Q: What does r²SCAN give for an H atom (neighbours Ga at 1.67 Å (which has 3 O), In at 2.04 Å (5 O), In at 2.40 Å (5 O); nearest O at 2.52 and 2.59 Å) at an O vacancy holding two H (charge +2; as one H on metal and a hydroxyl; the missing O was bonded to 2 In and 1 Ga; nearest metals Ga at 1.9 Å, In at 2.0 Å, In at 2.3 Å, Ga at 3.3 Å and Zn at 3.6 Å) in amorphous InGaZnO4 cooled from the melt at 3 K/ps (remark: such values missed their lab check, which had only other elements; a learned potential made the glass)?
A: The quadrupole coupling C_Q of ²H is 0.058 MHz and the field-gradient asymmetry η is 0.45.